Within PBEsol ΔSCF on r2SCAN geometries, the F–vacancy complex (F_O–V_Ge) in quartz-type germania (charge -1, atom: Ge with 1 F at 1.72 Å and 3 O at 1.74 to 1.75 Å, 1.7 Å from the defect) (remark: such values missed their lab check) is found to have a Ge 2p BE shift vs. pristine crystal of -0.10 eV.
A Ge atom (bonded to 2 O at 1.75 to 2.04 Å and 2 Ge at 2.43 to 2.45 Å; 2.5 Å from the defect's centre; 1.0 Å into the Ge from the interface) at interstitial H (charge +1; 0.1 Å into the amorphous GeO2 from the interface) in a stack of (001)Ge/GeO2 structure was studied in PBEsol ΔSCF on HSE06 geometries (remark: atoms' shifts narrowly missed their lab check; one small model of the interface; a final state kept from drawing electrons into an empty level), where its EB(Ge 2p, with defect) − EB(Ge 2p, same atom without defect) equals 0.59 eV, its Ge 2p ΔBE, initial-state part (with defect minus without, same atom) equals 0.74 eV and its final-state component of the Ge 2p CLS vs. the same atom in the defect-free cell equals -0.15 eV.